DFT results

aqueous cleavage of the Ga-O bond of [Ga(OH)3-OSi(OH)3]⁻ (a cluster model of a silicate of Ga) by HF with H3O⁺, via initial addition of the incoming ligand to the metal, 1 M etchant as a preformed complex, 3 added explicit waters; PBE0-D3(BJ)/SMD//B3LYP-D4 (remark: this method missed its lab check; the change with temperature is unreliable; the metal has fewer neighbors than in many solids, so may react far more easily than its film; the metal may hold too few waters; ωB97M-V's barriers on metals are below measured ones; forms with a further bridge, which can be much lower, were left out); base-10 logarithm of the per-bond Eyring rate in s⁻¹ at 80 °C and a pre-associated etchant concentration of 1 mol L⁻¹ 8.3
Si–O bond cleavage in the silicon cluster model SiH2(SiH3)-OH by HF in aqueous solution, 3 additional explicit H₂O, etchant at 1 mol L⁻¹, associative reaction path; DLPNO-CCSD(T)/CBS//B3LYP-D4 plus ωB97M-V/SMD solvation (remark: this method missed its lab check; the change with temperature is unreliable); log₁₀(k_TST/s⁻¹) per bond (80 °C, [etchant] = 1 M) 0.9
aqueous-phase attack of the HF2⁻ ion that cleaves the Si–N bond of Si(NH2)2F-NHSiH3 (a cluster representing silicon nitride), 1 further explicit water, etchant at 1 mol/L, associative path; DLPNO-CCSD(T)/CBS//B3LYP-D4 plus ωB97M-V/SMD solvation (remark: this method missed its lab check; the change with temperature is unreliable; probably overstates the barrier, as another protonated group would leave first; with so few waters the separated reactants lie too high, so the etchant seems too reactive; ωB97M-V's Si-N barriers are far below those from measured etch rates); log₁₀(k_TST/s⁻¹) per bond (80 °C, [etchant] = 1 M) 4.7
HF2⁻ attack on a Si(CH3)(OH)2-NHSiH3 cluster representing SiCN with Si–N bond rupture in aqueous medium, 3 additional explicit H₂O, etchant at 1 mol L⁻¹, associative reaction path; ωB97M-V/C-PCM//B3LYP-D4 (remark: this method missed its lab check; the change with temperature is unreliable; ωB97M-V's Si-N barriers are far below those from measured etch rates); log₁₀(k_TST/s⁻¹) per bond (80 °C, [etchant] = 1 M) 0.0
HO2⁻-mediated Si–H bond oxidation of the SiGe model cluster Si(GeH3)F2–H in aqueous solution, 1 M etchant, +3 explicit H2O, multi-step oxidation; LC-ωPBE-D3(BJ)/SMD//B3LYP-D4 (remark: this method missed its lab check; the change with temperature is unreliable); log₁₀(k_TST/s⁻¹) per bond (80 °C, [etchant] = 1 M) -0.6
wet-etch step in which HCl in water breaks the Ge-O bond of GeF3-OSiH3 (cluster model of the oxide formed on SiGe), associative mechanism, 3 additional explicit waters, preformed etchant complex at 1 mol/L; LC-ωPBE-D3(BJ)/SMD//B3LYP-D4 (remark: this method missed its lab check; the change with temperature is unreliable); base-10 logarithm of the per-bond Eyring rate in s⁻¹ at 80 °C and a pre-associated etchant concentration of 1 mol L⁻¹ 6.1
Ge-F cleavage by HCl(aq) in Ge(OH)3-F, associative mechanism, 3 additional explicit waters, preformed etchant complex at 1 mol/L; ωB97M-V/C-PCM//B3LYP-D4 (remark: this method missed its lab check; the change with temperature is unreliable); base-10 logarithm of the per-bond Eyring rate in s⁻¹ at 80 °C and a pre-associated etchant concentration of 1 mol L⁻¹ 7.0
aqueous cleavage of the B-O bond of B(OH)2-OPO(OH)2 (a cluster model of borophosphosilicate glass) by HF with H3O⁺, associative mechanism, 3 additional explicit waters, preformed etchant complex at 1 mol/L; LC-ωPBE-D3(BJ)/SMD//B3LYP-D4 (remark: this method missed its lab check; the change with temperature is unreliable); base-10 logarithm of the per-bond Eyring rate in s⁻¹ at 80 °C and a pre-associated etchant concentration of 1 mol L⁻¹ 5.9
the aqueous cleavage of the Al-N bond of Al(OH)2(H2O)-NHAl(OH)2(H2O) (a cluster model of AlN) by F⁻, 3 further explicit waters, etchant at 1 mol/L, a path on which the metal first binds the new group; LC-ωPBE-D3(BJ)/SMD//B3LYP-D4 (remark: this method missed its lab check; the change with temperature is unreliable; the metal has fewer neighbors than in many solids, so may react far more easily than its film; the metal may hold too few waters; ωB97M-V's barriers on metals are below measured ones; forms with a further bridge, which can be much lower, were left out); log₁₀(k_TST/s⁻¹) per bond (80 °C, [etchant] = 1 M) 4.5
aqueous cleavage of the Si-O bond of Si(OH)2-O in the ring Si(OH)2O(Si(OH)2O)2 (a cluster model of strained SiO2) by HF with H3O⁺, associative mechanism, 3 additional explicit waters, preformed etchant complex at 1 mol/L; PBE0-D3(BJ)/SMD//B3LYP-D4 (remark: this method missed its lab check; the change with temperature is unreliable); base-10 logarithm of the per-bond Eyring rate in s⁻¹ at 80 °C and a pre-associated etchant concentration of 1 mol L⁻¹ 3.6
aqueous oxidation of the Si-C bond of SiF3-CH3 (a cluster model of a low-k organosilicate) by H2O2 with F⁻, microsolvated by 3 additional waters, 1 M etchant with its components preassociated, oxidation via a stepwise route; LC-ωPBE-D3(BJ)/SMD//B3LYP-D4 (remark: this method missed its lab check; the change with temperature is unreliable); base-10 logarithm of the per-bond Eyring rate in s⁻¹ at 80 °C and a pre-associated etchant concentration of 1 mol L⁻¹ -11.3
HF/AcOH-induced Si–O scission in Si(OH)2F-OSiH3 (a cluster mimicking SiO2) in aqueous medium, associative mechanism, 3 additional explicit waters, preformed etchant complex at 1 mol/L; LC-ωPBE-D3(BJ)/SMD//B3LYP-D4 (remark: this method missed its lab check; the change with temperature is unreliable); base-10 logarithm of the per-bond Eyring rate in s⁻¹ at 80 °C and a pre-associated etchant concentration of 1 mol L⁻¹ 4.4
the aqueous cleavage of the Ge-O bond of GeH(GeH3)2-OH (a cluster model of germanium) by H3PO4, 3 further explicit waters, etchant at 1 mol/L, associative path; LC-ωPBE-D3(BJ)/SMD//B3LYP-D4 (remark: this method missed its lab check; the change with temperature is unreliable; rough, as its top isn't a saddle); log₁₀(k_TST/s⁻¹) per bond (80 °C, [etchant] = 1 M) 4.8; log₁₀(k_TST/s⁻¹) per bond (160 °C, [etchant] = 1 M) 4.6
Si(OH)3-OSiH3 + NH2OH(aq) (Si–O cleavage, attack via the etchant's O, SiO2 cluster model), 3 additional explicit H₂O, etchant at 1 mol L⁻¹, associative reaction path; r2SCAN-D4/SMD//B3LYP-D4 (remark: this method missed its lab check; the change with temperature is unreliable); log₁₀(k_TST/s⁻¹) per bond (80 °C, [etchant] = 1 M) -0.6
cleavage of the Si–Si bond in the Si cluster model SiHF2-SiH3 by aqueous HF2⁻, 3 additional explicit H₂O, etchant at 1 mol L⁻¹, associative reaction path; r2SCAN-D4/SMD//B3LYP-D4 (remark: this method missed its lab check; the change with temperature is unreliable); log₁₀(k_TST/s⁻¹) per bond (80 °C, [etchant] = 1 M) 4.3
OH⁻ attack on an AlF2(H2O)-OAl(OH)2(H2O) cluster representing Al2O3 with Al–O bond rupture in aqueous medium, 3 extra explicit H2O, [etchant] = 1 M, hydrolysis pathway; LC-ωPBE-D3(BJ)/SMD//B3LYP-D4 (remark: this method missed its lab check; the change with temperature is unreliable; the metal has fewer neighbors than in many solids, so may react far more easily than its film; the metal may hold too few waters; ωB97M-V's barriers on metals are below measured ones; forms with a further bridge, which can be much lower, were left out); log₁₀(k_TST/s⁻¹) per bond (80 °C, [etchant] = 1 M) 10.1